Computed values

harmonic transition-state theory on optB88-vdW//rev-vdW-DF2 predicts that c-[CH(O)CHCH2CH2CHCH]* + O* → c-[CH(O)CHCHCH2CHCH]* + OH* on Rh(100) (remark: the same calculation in rev-vdW-DF2 missed its lab check on barriers) has a log10(kf/s⁻¹) at 200 °C, per site at unit coverages of -0.4, a log10(kf/s⁻¹) at 300 °C, per site at unit coverages of 1.9 and a log10(kf/s⁻¹) at 400 °C, per site at unit coverages of 3.5.
LDA gives layered hexagonal AlN co-doped with 16.7 cat% Ca and 16.7 cat% Ti, held flat (epitaxial constraint: wurtzite-phase (0001), biaxial strain -2%, single quasirandom configuration, Al32Ca8Ti8N48) (remark: not checked against measurements) a unit-cell dimension a of 3.164 Å and a c-axis lattice constant of 4.535 Å.
rev-vdW-DF2//r2SCAN+rVV10 predicts that the etch step *NiCl + *Cl → NiCl2(g) (the Ni is an adatom, and takes Cl from the terrace) on Ni(111) at a terrace loading of 4.8 Cl/nm² (lateral cell area of 0.83 nm²) (remark: not checked against measurements; another form of the site takes a further ligand with no barrier; the saddle may be that of another motion) has an activation energy of 0.13 eV and a reverse activation barrier relative to the adsorbed products of 0.36 eV.
rev-vdW-DF2 gives BCl3 adsorbed on bare IrO2(110) (coverage 0.83 per nm², intact) (remark: the same calculation in r2SCAN+rVV10 missed its lab check; the thin slab distorts; at best metastable, as a reacted form is lower in r2SCAN+rVV10) a binding energy to the surface (negative if bound) of -2.02 eV.